Simulation summary

According to r²SCAN, BaPdSi3 (space group I-4m2) has a ρ of 5.49 g/cm³, a cohesive energy of 4.41 eV atom⁻¹ and a density of states at the Fermi level of 0.27 per eV per atom.

At the GGA-PBE level, Os3Ta2TiSi3 (space group Ima2, orthorhombic) shows a ρ of 13.33 g/cm³, a cohesive energy of 7.32 eV atom⁻¹ and a density of states at the Fermi level of 0.62 per eV per atom.

At the r²SCAN level, Ba2KRbF6 (space group P21/m, monoclinic) shows a ρ of 4.39 g/cm³, a decomposition energy (negative if stable) of 47 meV atom⁻¹ and a cohesive energy of 4.72 eV atom⁻¹.

At the r²SCAN level, MnRb2S2 (space group P42/mcm, tetragonal) shows a ρ of 3.27 g/cm³ and a cohesive energy of 3.40 eV atom⁻¹.

According to r²SCAN, CrGaCoO4 (space group Imma, orthorhombic) has a ρ of 5.62 g/cm³, a decomposition energy (negative if stable) of 5 meV atom⁻¹ and a cohesive energy of 5.18 eV atom⁻¹.

According to r²SCAN, Si3As2P (space group Amm2, orthorhombic) has a ρ of 2.92 g/cm³ and a cohesive energy of 3.98 eV atom⁻¹.

At the r²SCAN level, CrO2H2 (space group C2/m, monoclinic) shows a ρ of 3.16 g/cm³, a decomposition energy (negative if stable) of 233 meV atom⁻¹ and a cohesive energy of 4.08 eV atom⁻¹.

At the GGA-PBE level, InBaLiP2 (space group P21/c, monoclinic) shows a ρ of 4.21 g/cm³, a decomposition energy (negative if stable) of -49 meV atom⁻¹ and a cohesive energy of 3.33 eV atom⁻¹.

At the r²SCAN level, Mg2CaTeO6 (space group P-1, triclinic) shows a ρ of 4.27 g/cm³, a decomposition energy (negative if stable) of 45 meV atom⁻¹ and a cohesive energy of 4.88 eV atom⁻¹.

At the r²SCAN+rVV10 level, Mn7Cu2Bi6Sb2 (space group P-3m1) shows a ρ of 8.79 g/cm³, a cohesive energy of 3.18 eV atom⁻¹ and a density of states at the Fermi level of 0.301 per eV per atom.

At the r²SCAN+rVV10 level, cubic sodium selenoantimonate shows a ρ of 4.11 g/cm³, a decomposition energy (negative if stable) of -3 meV atom⁻¹ and a cohesive energy of 3.00 eV atom⁻¹.

At the r²SCAN level, K4Mn3O6H2 (space group C2, monoclinic) shows a ρ of 2.98 g/cm³, a decomposition energy (negative if stable) of 91 meV atom⁻¹ and a cohesive energy of 3.88 eV atom⁻¹.